As_Si-Hᵢ in alpha-quartz silica (charge +1, spin 1/2, about C1 symmetry, nucleus: O with 1 Si at 1.66 Å and 1 As at 1.71 Å, 1.71 Å from the atom with the most spin) was studied in DFT-HSE06 (remark: this charge is never the stable one), where its l = 1 component of the spin population in the atom's PAW sphere equals 0.092 electrons.

gaseous SbF2 (name: antimony difluoride) was studied in binary-encounter-Bethe (BEB) theory on Hartree-Fock orbitals with an ωB97M-V threshold (remark: not checked against measurements), where its 10 eV total electron ionisation (EI) cross-section equals 0.152 Å², its 12 eV total electron ionisation (EI) cross-section equals 0.394 Å², its 15 eV total electron ionisation (EI) cross-section equals 0.776 Å², its 20 eV total electron ionisation (EI) cross-section equals 1.66 Å², its 30 eV total electron ionisation (EI) cross-section equals 3.37 Å² and its 50 eV total electron ionisation (EI) cross-section equals 4.92 Å².

CC(O)O on Cu(111) was studied in r2SCAN+rVV10//rev-vdW-DF2 (remark: the same calculation in rev-vdW-DF2 missed its lab check), where its ΔEf (vs. CH₄(g), H₂O(g), H₂(g)) equals 5.57 eV.

SiFI* -> SiI* + F* on δ-Ni₂Si(100) with Ni termination, in the b < a < c setting was studied in harmonic transition-state theory on r2SCAN+rVV10//rev-vdW-DF2 (remark: the same calculation in rev-vdW-DF2 missed its lab check on barriers; an adsorbate has partly split), where its log10 of the forward rate constant in s⁻¹ at 200 °C equals -2.1, its log10 of the forward rate constant in s⁻¹ at 300 °C equals 0.5 and its log10 of the forward rate constant in s⁻¹ at 400 °C equals 2.3.

an O vacancy in a stack of amorphous SiO2 between TaN(001) electrodes with 4.0 more O per nm² (2.0 Å from the electrode's outer plane at interface 2, at a site bonded to 1 Si + 1 Ta, 8.0×10¹³ per cm²) was studied in DFT-r2SCAN (remark: one site in one model), where its change in the electrode's Bader electron count caused by the defect equals 0.27 and its minimum Si–Ta separation across the vacancy equals 2.84 Å.

Within rev-vdW-DF2//r2SCAN+rVV10, the reaction RuO4 → RuO4* (between the inhibitors) at a full inhibitor layer of hexafluoroacetylacetone (enol) (bound by Hhfac → C5HO2F6* + ½ H2; 2.5 per nm²) on bare Ru(0001) surface (1.57 nm² cell) (remark: not checked against measurements; the top may be a constrained point on the way into the layer) is found to have a transition-state energy referenced to the reactants at infinite separation of 0.36 eV and an Ea from the adsorbed state of 0.59 eV.

a freestanding Al₂O₃ thin film with (100) surfaces and 6 cation layers derived from the bulk θ structure (C2/m) (indexed on a 11.8 × 2.9 × 5.6 Å cell, 2×1 cell, with 2 H2O taken up on each face per 33 Å² cell) was studied in r2SCAN+rVV10 (remark: not checked against measurements), where its CN_eff (cation layer 1 from the surface, two-face average) equals 4.8, its CN_eff (cation layer 2 from the surface, two-face average) equals 4.9 and its CN_eff (cation layer 3 from the surface, two-face average) equals 4.9.

CHCHCHCHC on Mo(321) was studied in rev-vdW-DF2, where its Bader net charge Q_ads equals -2.03 e, its work function change upon adsorption at one adsorbate per 1.11 nm² equals -0.26 eV and its top harmonic vibrational frequency of the adsorbed species equals 3043 cm^-1.

Within LAK + Boltzmann transport with a constant relaxation time, cubic perovskite CaNiH₃ (r2SCAN structure) (remark: the same calculation in r2SCAN missed its lab check on Hall coefficients for a constant mean free path) is found to have an ordinary Hall coefficient for ωcτ ≪ 1 at 295 K (RH < 0 for electrons) of 1.64 ×10⁻¹⁰ m³/C.

O on As's site at the Ga core of the 90° Shockley partial in GaAs (F-43m) (Burgers vector 1/6⟨112⟩, line along ⟨110⟩, glide plane (111), core structure: glide set, with the double-period reconstruction, one defect per 16.0 Å of line) was studied in DFT-r2SCAN, where its distance between oxygen and its closest atom in the bulk, charge +1 equals 2.01 Å and its net charge on the oxygen atom from Löwdin population analysis, for the bulk defect with total charge +1 equals -0.67 e.

Within DFT-HSE06, N_O in the TiN(001)–m-ZrO₂(010)–TiN(001) capacitor stack with 5.5 surplus O per nm² (7.3 Å from the electrode's outer plane at interface 1, in the monoclinic ZrO2, at a site bonded to 3 Zr, 9.2×10¹³ per cm²) (remark: one site in one model) is found to have a defect charge q for the Fermi level at that of the electrode of -1 e, a change in the electrode's Bader electron count caused by the defect of -0.38, a distance from the N atom to its nearest bonded neighbour, Zr of 1.98 Å and a net Bader charge of the N atom of -1.64 e.

Within PBE0-D3(BJ)/SMD//B3LYP-D4, the aqueous oxidation of the In-P bond of In(OH)2(H2O)-PH2 (a cluster model of InP) by HO2⁻ (3 further explicit waters, etchant at 1 mol/L, multistep oxidation) (remark: this method missed its lab check; the change with temperature is unreliable; B3LYP-D4 and ωB97M-V disagree, so the saddle may be misplaced; the metal has fewer neighbors than in many solids, so may react far more easily than its film; the metal may hold too few waters; ωB97M-V's barriers on metals are below measured ones) is found to have a log10 of the pseudo-first-order Eyring rate constant per bond in s⁻¹ at 80 °C and 1 mol/L etchant of -0.8.